Computed values

When BaLaBi (Imm2) is calculated with PBE, the V/N is 39.4 Å³ per atom.
We ran r2SCAN on a thin (100)-oriented layer of ThCo2As2 (approximately 8 Å thick, indexed in the ordered unit cell, with Ru on the outermost Co sites) and found that its magnetic moment is 0.07 μB/atom.
When Mg3NP(100) surface (Pnma) (8.9 Å thick) is calculated with PBE, the ⟨dNN⟩ is 2.169 Å, the distance between the top and bottom atomic planes of the slab is 7.742 Å and the shortest interatomic distance d_min is 2.013 Å.
We ran PBE on a neutral As-on-Ga antisite in CuAu-ordered Ga2SbAs (P-4m2) (32-atom cell, from the pure elements) and found that its defect formation energy is 1.40 eV.